First-principles data

r²SCAN + T-matrix and Boltzmann transport run on beta-Si3N4 [P63/m], P on N's site, 6h N site, charge +1, 1 unpaired electron, no free-carrier scattering, 1e20 defects/cm³, averaged over directions (remark: this method missed its lab check on dopants that give free carriers; the defect's scattering is probably a little low; leaves out scattering by the defect's spin or reorientation; this method makes the pure crystal's conductivity far too high) finished: thermal conductivity (lattice part, 200 K) = 106 W m⁻¹ K⁻¹, thermal conductivity (lattice part, 400 K) = 62.8 W m⁻¹ K⁻¹, thermal conductivity (lattice part, 600 K) = 46.0 W m⁻¹ K⁻¹
PBEsol (partly with r²SCAN force constants) + T-matrix and Boltzmann transport run on 4H-SiC, zinc interstitial, polytype 4H, defect charge +2, defect conc. 1E20/cm3, excl. free-carrier scattering, directional avg. (remark: the same calculation in r2SCAN missed its lab check on dopants that give free carriers; the defect's scattering is probably a little low) finished: thermal conductivity (lattice part, 200 K) = 267 W m⁻¹ K⁻¹, thermal conductivity (lattice part, 400 K) = 120 W m⁻¹ K⁻¹, thermal conductivity (lattice part, 600 K) = 83.0 W m⁻¹ K⁻¹
r²SCAN + T-matrix and Boltzmann transport run on wurtzite AlN, cerium dopant on an aluminum site, direction-averaged, q = +1, n_def = 1e20 cm⁻³, carrier-phonon scattering not included (remark: this method missed its lab check on dopants that give free carriers; the defect's scattering is probably a little low) finished: thermal conductivity (lattice part, 200 K) = 136 W m⁻¹ K⁻¹, thermal conductivity (lattice part, 400 K) = 91.4 W m⁻¹ K⁻¹, thermal conductivity (lattice part, 600 K) = 68.7 W m⁻¹ K⁻¹
PBEsol (partly with r²SCAN force constants) + T-matrix and Boltzmann transport run on B3 AlP, fluorine dopant on a phosphorus site, charge state 0, off-center F resembling a vacancy-interstitial pair, defect density 1e20 cm⁻³ (remark: the same calculation in r2SCAN missed its lab check) finished: thermal conductivity (lattice part, 200 K) = 49.2 W m⁻¹ K⁻¹, thermal conductivity (lattice part, 400 K) = 27.7 W m⁻¹ K⁻¹, thermal conductivity (lattice part, 600 K) = 19.9 W m⁻¹ K⁻¹
PBEsol (partly with r²SCAN force constants) + T-matrix and Boltzmann transport run on zinc-blende AlAs [F-43m], Li on Al's site, charge -2, no free-carrier scattering, 1e20 defects/cm³ (remark: the same calculation in r2SCAN missed its lab check on dopants that give free carriers; the defect's scattering is probably a little low; the change in the bonds probably reaches beyond the atoms calculated) finished: thermal conductivity (lattice part, 200 K) = 43.1 W m⁻¹ K⁻¹, thermal conductivity (lattice part, 400 K) = 24.8 W m⁻¹ K⁻¹, thermal conductivity (lattice part, 600 K) = 17.6 W m⁻¹ K⁻¹
r²SCAN + T-matrix and Boltzmann transport run on zincblende GaP, tin dopant on a gallium site, charge +1, defect conc. 1E20 cm-3, w/o free-carrier scattering (remark: this method missed its lab check on dopants that give free carriers; the defect's scattering is probably a little low) finished: thermal conductivity (lattice part, 200 K) = 85.4 W m⁻¹ K⁻¹, thermal conductivity (lattice part, 400 K) = 44.7 W m⁻¹ K⁻¹, thermal conductivity (lattice part, 600 K) = 30.5 W m⁻¹ K⁻¹
HSE06 (partly with r²SCAN force constants) + T-matrix and Boltzmann transport run on cubic InAs [F-43m, no. 216], silicon dopant on an arsenic site, charge -1, defect conc. 1E20 cm-3, w/o free-carrier scattering (remark: the same calculation in r2SCAN missed its lab check on dopants that give free carriers; the defect's scattering is probably a little low) finished: thermal conductivity (lattice part, 200 K) = 36.6 W m⁻¹ K⁻¹, thermal conductivity (lattice part, 400 K) = 17.1 W m⁻¹ K⁻¹, thermal conductivity (lattice part, 600 K) = 10.7 W m⁻¹ K⁻¹
r²SCAN + T-matrix and Boltzmann transport run on zincblende BP [F-43m, no. 216], magnesium interstitial, charge +2, defect conc. 1E20 cm-3, w/o free-carrier scattering (remark: this method missed its lab check on dopants that give free carriers) finished: thermal conductivity (lattice part, 200 K) = 402 W m⁻¹ K⁻¹, thermal conductivity (lattice part, 400 K) = 180 W m⁻¹ K⁻¹, thermal conductivity (lattice part, 600 K) = 125 W m⁻¹ K⁻¹
HSE06 (partly with r²SCAN force constants) + T-matrix and Boltzmann transport run on cubic diamond (C), hydrogen interstitial, neutral charge state, 1 unpaired electron, defect concentration 1 × 10²⁰ cm⁻³ (remark: the same calculation in r2SCAN missed its lab check; leaves out scattering by the defect's spin or reorientation; from a small supercell, whose images affect the defect strongly) finished: thermal conductivity (lattice part, 200 K) = 2950 W m⁻¹ K⁻¹, thermal conductivity (lattice part, 400 K) = 954 W m⁻¹ K⁻¹, thermal conductivity (lattice part, 600 K) = 681 W m⁻¹ K⁻¹
r²SCAN + T-matrix and Boltzmann transport run on alpha-Al2O3, iridium dopant on an aluminum site, neutral defects, 1 × 10²⁰ cm⁻³, directionally averaged (remark: this method missed its lab check) finished: thermal conductivity (lattice part, 200 K) = 38.6 W m⁻¹ K⁻¹, thermal conductivity (lattice part, 400 K) = 19.7 W m⁻¹ K⁻¹, thermal conductivity (lattice part, 600 K) = 13.9 W m⁻¹ K⁻¹
HSE06 (partly with r²SCAN force constants) + T-matrix and Boltzmann transport run on cubic BN, hydrogen dopant on a nitrogen site, net charge +1, 1 unpaired e⁻, 1E20 defects/cc, free-carrier scattering omitted (remark: the same calculation in r2SCAN missed its lab check on dopants that give free carriers; the defect's scattering is probably a little low; leaves out scattering by the defect's spin or reorientation; from a small supercell, whose images affect the defect strongly) finished: thermal conductivity (lattice part, 200 K) = 484 W m⁻¹ K⁻¹, thermal conductivity (lattice part, 400 K) = 251 W m⁻¹ K⁻¹, thermal conductivity (lattice part, 600 K) = 219 W m⁻¹ K⁻¹
HSE06 (partly with r²SCAN force constants) + T-matrix and Boltzmann transport run on Si-I, nitrogen substitutional, neutral charge state, spin S = 1/2, off-site relaxation of nitrogen, concentration 1x10^20 cm^-3 (remark: the same calculation in r2SCAN missed its lab check; leaves out scattering by the defect's spin or reorientation; from a small supercell, whose images affect the defect strongly) finished: thermal conductivity (lattice part, 200 K) = 140 W m⁻¹ K⁻¹, thermal conductivity (lattice part, 400 K) = 71.6 W m⁻¹ K⁻¹, thermal conductivity (lattice part, 600 K) = 49.7 W m⁻¹ K⁻¹
HSE06 (partly with r²SCAN force constants) + T-matrix and Boltzmann transport run on zincblende GeSi, magnesium interstitial, ordered approximant, net defect charge +2 e, 1×10²⁶ defects/m³, e-ph scattering omitted (remark: the same calculation in r2SCAN missed its lab check on dopants that give free carriers; the real, disordered material conducts heat much less well) finished: thermal conductivity (lattice part, 200 K) = 130 W m⁻¹ K⁻¹, thermal conductivity (lattice part, 400 K) = 69.0 W m⁻¹ K⁻¹, thermal conductivity (lattice part, 600 K) = 48.3 W m⁻¹ K⁻¹
HSE06 (partly with r²SCAN force constants) + T-matrix and Boltzmann transport run on zincblende InP [F-43m, no. 216], lithium interstitial, charge +1, defect conc. 1E20 cm-3, w/o free-carrier scattering (remark: the same calculation in r2SCAN missed its lab check on dopants that give free carriers; the defect's scattering is probably a little low) finished: thermal conductivity (lattice part, 200 K) = 71.9 W m⁻¹ K⁻¹, thermal conductivity (lattice part, 400 K) = 35.5 W m⁻¹ K⁻¹, thermal conductivity (lattice part, 600 K) = 22.6 W m⁻¹ K⁻¹
PBEsol (partly with r²SCAN force constants) + T-matrix and Boltzmann transport run on wurtzite GaN [P63mc, no. 186], arsenic dopant on a gallium site, neutral defects, 1 × 10²⁰ cm⁻³, directionally averaged (remark: the same calculation in r2SCAN missed its lab check) finished: thermal conductivity (lattice part, 200 K) = 145 W m⁻¹ K⁻¹, thermal conductivity (lattice part, 400 K) = 80.2 W m⁻¹ K⁻¹, thermal conductivity (lattice part, 600 K) = 58.0 W m⁻¹ K⁻¹
r²SCAN + T-matrix and Boltzmann transport run on AlSb [F-43m, no. 216], germanium dopant on an aluminum site, charge +1, defect conc. 1E20 cm-3, w/o free-carrier scattering (remark: this method missed its lab check on dopants that give free carriers; the defect's scattering is probably a little low) finished: thermal conductivity (lattice part, 200 K) = 60.8 W m⁻¹ K⁻¹, thermal conductivity (lattice part, 400 K) = 32.0 W m⁻¹ K⁻¹, thermal conductivity (lattice part, 600 K) = 21.0 W m⁻¹ K⁻¹